Calculated properties

clean (2×1)-reconstructed Si0.75Ge0.25(001), reaction GeH4(g) → GeH3* + H* (dissociative adsorption) at the two atoms of one dimer (bare Si and bare Si), 2.41 nm² surface cell; r2SCAN+rVV10 (remark: one random arrangement of the alloy); ΔZPE‡ (transition state minus adsorbed state): -0.03 eV; zero-point energy correction to the transition-state energy relative to the separated reactants: 0.00 eV; ΔE_ZPE of adsorption, prior to reaction: 0.03 eV; ZPE correction to the reaction energy, separated reactants → product: 0.05 eV
Σ9 (221)[1-10] symmetric tilt grain boundary in fluorite CoSi2; r²SCAN (remark: not checked against measurements; may include another fault beside the boundary; a lower structure may exist); work of separation of the interface: 2.75 J/m²
antipolar orthorhombic Pbca Hf0.5Zr0.5O2 with an yttrium cation fraction of 6.25% and a compensating oxygen-vacancy concentration of 1.56% of O sites, epitaxial constraint: polar phase (111), biaxial strain -3%, orientation of lowest energy for this phase, 1 SQS, Hf15Zr15Y2O63; r2SCAN+rVV10 (remark: not checked against measurements); energy above the polar Pca2_1 film: -13.0 meV per formula unit
methylated amorphous SiO2 with 2.8 Si-CH3/nm² and 1.4 OH/nm² (model of SiOCH), benzenethiol adsorbed, 1.45 nm² supercell; transition-state theory on rev-vdW-DF2//r2SCAN+rVV10 (remark: not checked against measurements; one patch of a glass that a learned potential made; the slab may have a lower form); Ea(molecular desorption, 250 °C) in the Arrhenius rate law: 0.66 eV; log10 of the molecular desorption rate constant in s⁻¹ at 150 °C: 9.1; log10 of the molecular desorption rate constant in s⁻¹ at 250 °C: 10.6; log10 of the molecular desorption rate constant in s⁻¹ at 350 °C: 11.6; log10 of the molecular desorption rate constant in s⁻¹ at 450 °C: 12.3
reduced-density amorphous InGaZnO4 (ρ = 5.53 g cm⁻³), Ga atom (bonded to 5 O at 1.89 to 2.10 Å), quenched sample no. 1, free of defects; r²SCAN (remark: such values missed their lab check; a learned potential made the glass); ⁷¹Ga QCC (C_Q): 12.0 MHz; ηQ: 0.78
cubic aluminum phosphide, point defect Sb(Al), q = +2; r²SCAN; Sb off-centering distance d_off: 0.00 Å
aqueous cleavage of the Sn-O bond of Sn(OH)3-OSn(OH)2CH3 (a cluster model of a tin-oxo resist) by H2O2 (keeping its O-O bond), 3 additional explicit water molecules, 1 M etchant, pathway in which the metal first binds the incoming group; PBE0-D3(BJ)/SMD//B3LYP-D4 (remark: this method missed its lab check; includes the metal's uptake of water; the metal may hold too few waters; forms with a further bridge, which can be much lower, were left out); Gibbs energy change ΔG for forming the prereaction complex from the separated reactants at 25 °C: -32.8 kJ mol⁻¹; ΔG‡(TS1) vs. separated reactants (Sn–O formation, 25 °C): -1.0 kJ mol⁻¹; free energy of intermediate 1 (bond not yet cleaved, new ligand other than water bound to the metal) at 25 °C with respect to the separated reactants: -27.2 kJ mol⁻¹; Gibbs energy ΔG at 25 °C of transition state 2 (2 hydrogen transfers) referenced to infinitely separated reactants: -16.8 kJ mol⁻¹; relative free energy of the bond-intact second intermediate bearing a new non-aqua ligand on the metal (25 °C, sum of isolated reactants set to zero): -22.2 kJ mol⁻¹; relative free energy of the product complex (PC) at 25 °C, with the sum of the isolated reactants set to zero: 8.3 kJ mol⁻¹
amorphous Al2O3 surface bearing 7.2 OH groups per nm², reaction MoCl5 → MoCl4* + Cl* at a full inhibitor layer of hexafluoroacetylacetone (enol) (bound by Hhfac + OH* → C5HO2F6* + H2O; 2.7 per nm²), 1.11 nm² periodic slab, gas held at 10 Pa; transition-state theory on r2SCAN+rVV10 (remark: not checked against measurements; an unconfirmed saddle; one patch of a glass that a learned potential made; the slab has a lower form; with estimated vibrations); Arrhenius activation energy of the surface reaction starting from the adsorbed state at 400 °C: 1.81 eV; lg(A/s⁻¹) for the forward reaction of the adsorbed reactant, T = 400 °C: 10.3; log10 of the surface reaction rate constant relative to the adsorbed state, k in s⁻¹, T = 400 °C: -3.2; log10 of forward reaction events per site per second at 400 °C, disregarding the reverse reaction: -13.1
4H-silicon carbide (space group P63mc), point defect Na(Si), 4H polytype, quasi-cubic Si site, charge q = 0, spin moment 3 μB, defect density 1 × 10²⁰ cm⁻³, orientational average; PBEsol (partly with r2SCAN force constants) + T-matrix and Boltzmann transport (remark: the same calculation in r2SCAN missed its lab check; leaves out scattering by the defect's spin or reorientation; the change in the bonds probably reaches beyond the atoms calculated; from a small supercell, whose images affect the defect strongly); lattice thermal conductivity at 300 K with defect scattering from the mass difference only: 414 W/m·K; lattice thermal conductivity at 300 K with defect scattering from force-constant changes only: 163 W/m·K
CH3CHC(ads) → CH2CHC(ads) + H(ads) on hexagonal MoSi2(10-11) (Si termination); r2SCAN+rVV10//rev-vdW-DF2 (remark: not checked against measurements); energy change of the surface reaction, each species adsorbed on its own: 0.01 eV
hydroxylated monoclinic HfO2(-111) surface (2.3 terminal OH/nm², 2.3 bridging OH/nm²), O atom (in C5MoO5; bonded to C, and to Hf of the surface; one of 2 alike) of the adsorbed product of the step Mo(CO)6 → Mo(CO)5* + CO, adsorbed at an areal density of 0.76/nm²; r2SCAN ΔSCF on r2SCAN+rVV10 geometries (remark: its lab check passed, but had no case like this; the product may have lower forms); EB(O 1s) (adsorbate-free surface E_vac = 0, calibrated to one experimental line): 538.43 eV; O 1s binding energy shift relative to the substrate peak: 3.23 eV; initial-state part of BE(O 1s) − BE(substrate O 1s): 2.75 eV; final-state (screening) contribution to the O 1s binding energy shift from the substrate line: 0.48 eV
gas-phase dissociative ionization e⁻ + TiCl2(OtBu) → TiCl(OtBu)⁺ + Cl + 2 e⁻; ωB97M-V//ωB97X-D3(BJ) (remark: not checked against measurements); thermochemical onset at 0 K: 11.65 eV
gaseous CoF(CO)3, name: tricarbonylfluorocobalt; B2GP-PLYP-D3(BJ)//ωB97X-D3(BJ) (remark: not checked against measurements; a ground state's spin is unsure; spin-contaminated); vertical ionization potential: 9.12 eV; ionization energy (adiabatic): 8.48 eV; electron affinity (adiabatic): 1.38 eV
gas-phase reaction GeH3(NHMe) → GeH3 + NHMe; r2SCAN-D4//PBE0-D3(BJ) (remark: not checked against measurements); DH_298 (bond dissociation enthalpy): 293.3 kJ mol⁻¹
initially bare Si(100), with buckled dimers (p(2×2)), then modified (added HF: 0.8 per nm²), recoil ejection of SiF from the surface, kick along the outward normal to the group SiF as a whole, which has 3 Si-Si bonds to the surface and whose Si lies 1.49 Å below the highest atom, 1.18 nm² cell at 0 K, one trajectory after a recoil of 8.317 eV; r2SCAN molecular dynamics; normal kinetic energy of SiF at 8.8 fs: 7.40 eV; normal kinetic energy of SiF at 19.3 fs: 5.26 eV; normal kinetic energy of SiF at 31.3 fs: 3.43 eV; normal kinetic energy of SiF at 44.8 fs: 2.66 eV; normal kinetic energy of SiF at 61.3 fs: 2.02 eV; normal kinetic energy of SiF at 80.8 fs: 1.41 eV
beta-Ga2O3 (space group C2/m), N on O's site, charge +2, spin 1/2, on the O site with 3 Ga at a mean 1.91 Å, about C1 symmetry, nucleus: Ga with 5 O at 1.90 to 2.00 Å, 2.98 Å from the atom with the most spin; PBEsol on HSE06 geometries (remark: the isotropic part lacks core polarization); ⁶⁹Ga isotropic hyperfine coupling: -2.75 MHz; ⁶⁹Ga anisotropic hyperfine parameter b (A∥ = a + 2b): 1.85 MHz
TaCr2 (space group P63/mmc), r2SCAN structure; r²SCAN; mean Fermi velocity vF: 2.83 ×10⁵ m/s
pristine RuAl(110), surface Al atom (bonded to 6 Ru and 2 Al, and to F of the adsorbate; level with the adsorbate-free surface's top heavy atom; one of 2 alike) beside reacted F2 (split into 2 × F (on Al and Ru)), adsorbed at an areal density of 1.00/nm²; r2SCAN ΔSCF on r2SCAN+rVV10 geometries (remark: its lab check passed, but had no case like this; other products may be lower); Al 2p3/2 binding energy shift relative to the substrate peak: 0.70 eV; initial-state part of BE(Al 2p3/2) − BE(substrate Al 2p3/2): 0.67 eV; final-state (screening) contribution to the Al 2p3/2 binding energy shift from the substrate line: 0.03 eV
antipolar orthorhombic (Pbca) HfO2 with Al on 6.25% of the cation sites and compensating vacancies on 1.56% of the O sites, clamped to the polar phase's (001) plane at +3% biaxial strain, in its own lowest orientation, one quasi-random Hf30Al2O63 cell; HSE06 on r2SCAN+rVV10 geometries (remark: not checked against measurements); E_rel (reference: monoclinic film): 132.9 meV per formula unit
perovskite SrTiO3, (110) film at -2% biaxial strain, space group Imm2, pseudocubic axes a ≤ b; r2SCAN+rVV10 (remark: not checked against measurements; functionals disagree on whether it's polar; omits the quantum motion that keeps real SrTiO3 non-polar); mean polar displacement Δ_Ti along a: 0.016 Å; average polar displacement of Ti along b: 0.016 Å; average polar displacement of Ti along c: 0.000 Å
cyclo[CH2CH2CH2CHCH] adsorbed on Si/Ti-terminated C54-TiSi2(131) (axes a < b < c); detailed balance with unit sticking on rev-vdW-DF2 (remark: this method missed its lab check on binding energies); log10 k_des (s⁻¹) at 200 °C: 5.2; log10 k_des (s⁻¹) at 300 °C: 7.5; log10 k_des (s⁻¹) at 400 °C: 9.0
In-Ga-Zn oxide (amorphous, 2:2:1 metal atomic ratio), O atom (bonded to 3 In and 1 Ga; 3.63 Å from the defect) at interstitial H (charge -1; as a hydroxyl; nearest metals Zn at 2.5 Å, In at 2.7 Å, In at 2.8 Å, Ga at 2.9 Å and Zn at 2.9 Å); r²SCAN (remark: not checked against measurements; a learned potential made the glass; it may ionize in a larger cell; metals trap two of the electrons, and in HSE06 such forms are almost never as stable as charge +1; includes a lasting rearrangement of the glass; without the cell's charged background, about 0.2 eV higher per unit of positive charge; with the core hole its sign may differ); initial-state O 1s core-level binding energy shift relative to the O average in the defect-free film: 0.22 eV; ΔEB(O 1s, initial state) with respect to the same site in the defect-free cell: 0.24 eV
pristine TiN(100), reaction SiPh(OMe)3 → C9H13O3Si* + H* (by C-H scission, with the H going to the surface's N; SiPh(OMe)3 = trimethoxy(phenyl)silane), 1.16 nm² periodic slab, gas held at 10 Pa; transition-state theory on optB88-vdW//r2SCAN+rVV10 (remark: r2SCAN+rVV10 missed its lab check on sticking probabilities; crowded by its periodic images; with estimated vibrations); log10 of the surface reaction rate constant relative to the adsorbed state, k in s⁻¹, T = 250 °C: 0.9
gaseous WCl5(SMe2)⁺, singlet, cation of: pentachloro(dimethyl sulfide)tungsten; ωB97X-D3(BJ); shortest distance from the central tungsten atom to a ligand chlorine atom: 2.200 Å; center-to-ligand d_max(W–Cl): 2.261 Å; R_W–S: 2.619 Å; smallest ∠(Cl–W–Cl): 89 °; largest ∠Cl–W–Cl: 166 °; Cl-W-S bond angle (min.): 83 °
gas-phase fragmentation of C2H3Cl⁺ to H⁺ and neutral CH2CCl, parent molecule: chloroethylene; ωB97M-V//ωB97X-D3(BJ) (remark: not checked against measurements); energy change on dissociation at 0 K: 8.34 eV
substitutional Pt at the Ir site 0.6 Å below the Si-terminated IrSi(011) surface, b < a < c setting; BEEF-vdW on rescaled rev-vdW-DF2 geometries (remark: the same calculation in rev-vdW-DF2 missed its lab check on pure metals); substitutional formation energy E_form (Pt supplied by solid platinum, Ir removed to solid iridium): -0.33 eV; solute segregation energy (zero at the corresponding site 3.5 Å deep, negative where this site is more stable): -0.17 eV
B–F bond cleavage in [B(OH)2F–F]⁻ via acid hydrolysis with aqueous H3O⁺, dissociative route in 1 M etchant with 3 extra explicit solvent waters; LC-ωPBE-D3(BJ)/SMD//B3LYP-D4 (remark: this method missed its lab check); Δ‡G at 25 °C (greatest increase from the reactants or any preceding local minimum): 57.0 kJ mol⁻¹; log10 of the per-bond transition state theory rate in s⁻¹ at 25 °C in 1 M etchant: 2.8
Ga dangling bond (backed by two As and one O) with added Cl near the interface of Al2O3 on cation-terminated In0.5Ga0.5As(001), distance into In0.5Ga0.5As from interface 1: 0.4 Å (upper cation-terminated (001) face of In0.5Ga0.5As, Al2O3 overlayer); HSE06 (remark: one site in one model; shallow levels aren't counted; a lower structure may be missing); charge state stable throughout the band gap of In0.5Ga0.5As: 0.00 e
transition state in the aqueous cleavage of the Ta-O bond of TaO(OH)2-OTaO(OH)2 (a cluster model of Ta2O5) by water, 3 further explicit waters, in pure water, hydrolysis; at this point: Ta-O breaks; ωB97M-V/SMD//B3LYP-D4; WBI(Ta–O_leaving): 0.04; q_IAO(central Ta): 1.95 e; q_IAO(leaving O): -0.83 e
HF adsorbed at 3.4 nm⁻² on fluorinated bixbyite In2O3(111) bearing 3.4 bridge-bonded F per nm², 1.78 nm² surface cell; r2SCAN+rVV10 (remark: a rebuilt layer, which a real surface needn't reach; from a provisional projection); avg. ICOHP (O–In back bonds, intact), before modification, surface O binding 1 added H: -4.19 eV; mean ICOHP of the intact O–In back bonds after modification, for surface O bonded to 1 added H: -3.24 eV
clean (010)-oriented NiSi surface (Pnma convention, b shorter than a and c), surface Si atom (bonded to 4 Ni and Si, and to F of the adsorbate; 0.1 Å above the adsorbate-free surface's top heavy atom) beside reacted hexafluorobutadiene (split into C4F5 (on Ni and Si) and F (on Si)), adsorbed at an areal density of 0.89/nm²; r2SCAN ΔSCF on r2SCAN+rVV10 geometries (remark: its lab check passed, but had no case like this; the thin slab distorts; the surface is metastable, as it has a lower form; other products may be lower); Si 2p3/2 binding energy (referenced to the Fermi level, calibrated to one measured line): 100.19 eV; Si 2p3/2 binding energy shift relative to the substrate peak: 0.62 eV; initial-state part of BE(Si 2p3/2) − BE(substrate Si 2p3/2): 0.35 eV; final-state (screening) contribution to the Si 2p3/2 binding energy shift from the substrate line: 0.27 eV
wurtzite ZnS, 180° domain wall, (11-20) wall plane, armchair 180° wall, a-lattice strained biaxially by -2%, ⊥ Ps; r²SCAN (remark: not checked against measurements); domain wall formation energy per unit area: 213.8 mJ/m²; Ea for one-step motion of the whole domain wall, per unit area: 151.7 mJ/m²; polarization jump across the domain wall: 134.4 μC/cm2